As vacancy carrying 2 added H near the interface of an Al2O3 layer on Ga-terminated GaAs(001), 1.7 Å beneath interface 1 in GaAs, upper cation-terminated (001) GaAs–Al2O3 interface; hybrid DFT (HSE06) (remark: one site in one model; the defect moves or rebonds away from this site; includes a wider rearrangement of the stack; not checked against measurements); binding energy (positive if bound) relative to 2 separate atoms of interstitial H 8.1 Å into the GaAs (Fermi level at the CBM of GaAs) 3.57 eV